We ran HSE06 on r2SCAN geometries on an O atom (bonded to 3 In and 1 Zn at 1.96 to 2.59 Å) in amorphous In-Zn oxide (In:Zn = 1:1) (defect-free, quenched sample 2) (remark: such values missed their lab check; a learned potential made the glass; the sign means little, as η is near 1) and found that its quadrupole coupling C_Q of ¹⁷O is -2.63 MHz. When an isolated pair of neutral Rb and Nb atoms (lowest electronic state found, relative to the separate atoms) is calculated with scalar-relativistic LDA (remark: not checked against measurements), the interaction energy (2.2 Å apart) is 0.580 eV, the interaction energy (2.4 Å apart) is -0.343 eV, the interaction energy (2.6 Å apart) is -0.783 eV and the interaction energy (2.8 Å apart) is -0.966 eV. When migration of Cu along a Σ3 [1-10](112) symmetric tilt grain boundary in fcc-Al is calculated with GGA-PBEsol (remark: the same calculation in r2SCAN missed its lab check), the activation energy including any defect formation (along [1-10]) is 0.67 eV and the activation energy including any defect formation (along [11-1]) is 1.30 eV. We ran LAK + Landauer transport on Ni substituting for Si at the (101) twin boundary in MnP-type NiSi (1.98 solute atoms per nm²) (remark: the same calculation in r2SCAN missed its lab check on pure metals' clean boundaries; a lower structure may exist; may not be converged) and found that its specific resistance added to the clean boundary's is 1.1 fΩ m², its specific resistance is 2.86 fΩ m², its mean electron reflection probability is 63.9 % and its Landauer conductance per area is 0.2236 ×10¹⁵ S/m². When the recoil ejection of O from the surface of bare α-Al2O3(0001) (kick 25° from the outward normal at a random open azimuth to the O atom, which has 3 O-Al bonds to the surface and lies 0.14 Å below the highest atom, 1.37 nm² cell at 0 K, one trajectory after a recoil of 14.09 eV) is calculated with r2SCAN molecular dynamics, the kinetic energy of the O along the normal (at 44.97 fs) is 1.96 eV, the kinetic energy of the O along the normal (at 55.71 fs) is 1.35 eV, the kinetic energy of the O along the normal (at 69.5 fs) is 0.94 eV and the kinetic energy of the O along the normal (at 86.57 fs) is 0.70 eV. When the neon–strontium neutral-atom pair in isolation (lowest electronic state found, relative to the separate atoms) is calculated with scalar-relativistic r2SCAN (remark: not checked against measurements), the interaction energy (0.2 Å apart) is 7317.6 eV, the interaction energy (0.25 Å apart) is 4608.8 eV, the interaction energy (0.3 Å apart) is 3022.7 eV, the interaction energy (0.35 Å apart) is 2059.5 eV, the interaction energy (0.4 Å apart) is 1456.8 eV and the interaction energy (0.45 Å apart) is 1066.6 eV. When the reaction Mo(C2H5)I3* + H* → MoI3* + C2H6* on Mo(110) is calculated with harmonic transition-state theory on rev-vdW-DF2 (remark: this method missed its lab check on barriers; further bonds break past the saddle), the log10 of the forward rate constant in s⁻¹ (200 °C, per site at unit coverages) is 3.6, the log10 of the forward rate constant in s⁻¹ (300 °C, per site at unit coverages) is 5.3 and the log10 of the forward rate constant in s⁻¹ (400 °C, per site at unit coverages) is 6.5. When t-ZrO2:Ba (P42/nmc) with 9.38% Ba on the cation sublattice and 4.69% charge-compensating V_O on the O sublattice (stress-free, one quasi-random Zr29Ba3O61 cell) is calculated with HSE (remark: not checked against measurements; the tetragonal cell is distorted, and is tetragonal only on average), the mean optical permittivity is 4.59. When an O atom (bonded to 2 In and 2 Zn at 2.05 to 2.26 Å) in amorphous In-Zn oxide (In:Zn = 2:1) (defect-free, quenched sample 2) is calculated with LAK on r2SCAN geometries (remark: such values missed their lab check; a learned potential made the glass), the quadrupole coupling C_Q of ¹⁷O is -2.75 MHz. We ran HSE on Hf0.5Zr0.5O2 (polar orthorhombic, Pca2_1) co-doped with La on 6.25% and Sc on 6.25% of cation sites, with charge-compensating vacancies on 3.12% of the O sublattice (stress-free, one quasi-random Hf14Zr14La2Sc2O62 cell, single domain, axis 1 the long one and 3 along the polarization as counted from fluorite) (remark: not checked against measurements; the polar phase is strongly distorted) and found that its elastic constant C44 is 72 GPa, its elastic constant C55 is 52 GPa and its elastic constant C66 is 87 GPa. When the aqueous conversion of [MoO2(H2PO4)2(H2O)2] (distorted octahedral, singlet, ligand bound by 2 phosphoryl O, protonated at phosphoryl O ×4) to [MoO2(H2PO4)2(H2O)] (octahedral, singlet, ligand bound by 3 phosphoryl O, protonated at phosphoryl O ×4) (balanced by liquid water; ligand, in any protonation state: phosphate) is calculated with ωB97M-V/SMD//B3LYP-D4 with no outer waters (remark: not checked against measurements), the standard Gibbs energy change at 25 °C is 5.7 kJ/mol. When the reaction BH3(g) → BH2* + H* (dissociative adsorption) at the two atoms of one dimer (bare Ge and bare Ge) on clean Ge(001)-(2×1) under −1.5% biaxial strain (2.48 nm² cell) is calculated with rev-vdW-DF2//r2SCAN+rVV10 (remark: r2SCAN+rVV10 missed its lab check on barriers), the activation barrier (from the adsorbed state) is 0.19 eV and the transition-state energy (relative to the separated reactants) is -0.98 eV.